amorphous In-Ga-Zn oxide (In:Ga:Zn = 1:2:1), O atom (bonded to 2 Ga and 1 Zn; 3.06 Å from the defect) at an O vacancy (charge 0; the missing O was bonded to 1 In, 1 Ga and 1 Zn; nearest metals Ga at 1.6 Å, Zn at 1.8 Å, In at 2.0 Å, Zn at 3.4 Å and Ga at 3.5 Å) by LAK on r²SCAN geometries (remark: such values missed their lab check; a learned potential made the glass) -> nuclear quadrupole coupling constant C_Q of ¹⁷O 4.88 MHz
perovskite SrTiO3 with 1 La for Sr and 1 Al for Ti in 4 formula units, lowest arrangement found, (110) film at 0% biaxial strain, space group P1 by r²SCAN+rVV10 (remark: not checked against measurements; for one orientation of the dopants; its symmetry isn't settled) -> ΔE$_{strain}$ relative to the unstrained structure 2.1 meV per formula unit, average in-plane stress σ$_{avg}$ (> 0 for tension) -0.8 GPa
gas-phase reaction TeEtCl → TeCl + Et by PBE0-D3(BJ) (remark: spin-orbit coupling is treated only roughly) -> BDE at 298 K 210.2 kJ/mol, entropy of reaction at 298 K and 1 bar 162 J/(mol K)
isolated Be⁰–Cs⁰ atom pair, lowest electronic state found, relative to the separate atoms by scalar-relativistic Hartree-Fock (remark: not checked against measurements) -> interatomic potential energy U(r) at r = 0.4 Å 913.6 eV, interatomic potential energy U(r) at r = 0.45 Å 686.9 eV, interatomic potential energy U(r) at r = 0.5 Å 525.4 eV, interatomic potential energy U(r) at r = 0.6 Å 316.3 eV, interatomic potential energy U(r) at r = 0.7 Å 198.1 eV, interatomic potential energy U(r) at r = 0.8 Å 130.6 eV